PBEsol predicts that Y6GaAs2 (space group P-62m) (remark: without LO-TO splitting) has a highest-frequency Γ mode without LO–TO splitting of 202 1/cm. SevenNet-0 (machine-learned potential) gives RbMgMnCl6 (space group C2) (remark: doubtful; without LO-TO splitting) a highest-frequency Γ mode without LO–TO splitting of 280 1/cm. SevenNet-l3i5 (machine-learned potential) predicts that Fe5Ni6Ge (space group Immm) (remark: without LO-TO splitting) has a highest-frequency Γ mode without LO–TO splitting of 246 1/cm. EAM (force field) gives Pt7Ag6 (space group R-3m) (remark: without LO-TO splitting) a highest-frequency Γ mode without LO–TO splitting of 202 1/cm. SevenNet-0 (machine-learned potential) gives YAgAl4Ge2 (space group R-3m) (remark: without LO-TO splitting) a highest-frequency Γ mode without LO–TO splitting of 281 1/cm. PBEsol gives La3Bi2Se (space group P-3m1) (remark: without LO-TO splitting) a highest-frequency Γ mode without LO–TO splitting of 151 1/cm. PBEsol predicts that CoCu3 (space group P-6m2) (remark: without LO-TO splitting) has a highest-frequency Γ mode without LO–TO splitting of 274 1/cm. PBEsol gives Rb2RuCl4Br2 (space group I4/mmm) (remark: without LO-TO splitting) a highest-frequency Γ mode without LO–TO splitting of 325 1/cm. PBEsol predicts that YNbSn (space group P4/nmm) (remark: without LO-TO splitting) has a highest-frequency Γ mode without LO–TO splitting of 209 1/cm. SevenNet-l3i5 (machine-learned potential) gives TaW5Mo6 (space group Immm) (remark: without LO-TO splitting) a highest-frequency Γ mode without LO–TO splitting of 220 1/cm. PBEsol gives Nb2RuSi2 (space group P4/mbm) (remark: without LO-TO splitting) a highest-frequency Γ mode without LO–TO splitting of 449 1/cm. PBEsol gives Mg3Y3PtSi2 (space group P-62m) (remark: without LO-TO splitting) a highest-frequency Γ mode without LO–TO splitting of 316 1/cm. rVV10 gives Ta2CrS6 (space group C2/m) (remark: without LO-TO splitting) a highest-frequency Γ mode without LO–TO splitting of 387 1/cm. PET-OMat-S (machine-learned potential) predicts that Mg2ScPd (space group F-43m) (remark: without LO-TO splitting) has a highest-frequency Γ mode without LO–TO splitting of 281 1/cm. PET-OMat-S (machine-learned potential) predicts that PdAu3Sn6 (space group P3m1) (remark: without LO-TO splitting) has a highest-frequency Γ mode without LO–TO splitting of 152 1/cm. SevenNet-0 (machine-learned potential) gives Mg3Y2Cu (space group P63/mmc) (remark: without LO-TO splitting) a highest-frequency Γ mode without LO–TO splitting of 259 1/cm.